Calculated properties

At the r2SCAN+SOC level, Ba3Cr2O8 (R-3m) (+0.75% biaxial strain in the (10-10) plane) shows a magnitude of the largest atomic orbital magnetic moment of 0.015 Bohr magnetons.
According to r2SCAN+SOC, SbRuO3 (Pm-3m) has a magnitude of the largest atomic orbital magnetic moment of 0.003 Bohr magnetons.
At the PBEsol+SOC level, CrV3N4 (R-3m) shows a magnitude of the largest atomic orbital magnetic moment of 0.023 Bohr magnetons.
At the PBEsol+SOC level, CuCoNiW (F-43m) (at the lattice parameters of WRhCoCu) shows a magnitude of the largest atomic orbital magnetic moment of 0.062 Bohr magnetons.
According to PBEsol+U+SOC, infinite-layer NiNdO2 (remark: doubtful: the run may have ended in a false, metastable or unconverged electronic or spin state) has a magnitude of the largest atomic orbital magnetic moment of 1.975 Bohr magnetons.
According to PBEsol+SOC, Sr3Fe3Si2NbO14 (P321) (spins parallel) has a magnitude of the largest atomic orbital magnetic moment of 0.016 Bohr magnetons.
According to PBEsol+SOC, Au3Cr5 (P4/mmm) has a magnitude of the largest atomic orbital magnetic moment of 0.016 Bohr magnetons.
At the PBEsol+SOC level, Rb2LiNiF6 (Fm-3m) (spins alternating (001) planes) shows a magnitude of the largest atomic orbital magnetic moment of 0.106 Bohr magnetons.